Formula & Symmetry & Functional & E$_{f}$ [eV/atom] \\
\hline
monoclinic K$_{2}$TiSe$_{3}$ & C2/c, #15 & r2SCAN+rVV10 & -1.45 \\